DFT results

GaN, scandium–manganese defect pair (Sc_Ga–Mn_Ga), charge -1, spin 5/2, about Cs symmetry, nucleus: Ga with 4 N at 1.90 to 1.96 Å, 3.19 Å from the atom with the most spin, mean of 2 alike by PBEsol on HSE06 geometries (remark: the isotropic part lacks core polarization) -> gallium-69 contact hyperfine constant 12.7 MHz, b(⁶⁹Ga) (axial hf term, A∥ = a + 2b) 0.59 MHz